Computed values

We ran HSE06 on a Si vacancy near the interface of nitridated SiO2 with the polar faces of 4H-SiC (3.8 Å into the 4H-SiC from interface 2, the C face, (000-1), of 4H-SiC against nitrided SiO2, at a site bonded to 4 C) (remark: one site in one model; one charge is only metastable; this method missed its lab check) and found that its vertical charge transition level (charge -3 to -4) above the valence-band maximum of 4H-SiC is 3.94 eV, its E(q = -4, geometry of q = -3) − E(q = -4, relaxed geometry) is 0.51 eV, its vertical charge transition level (charge -4 to -3) above the valence-band maximum of 4H-SiC is 2.97 eV, its E(q = -3, geometry of q = -4) − E(q = -3, relaxed geometry) is 0.45 eV and its ΔQ between the relaxed geometries of charge states -3 and -4 is 1.0 amu^½ Å.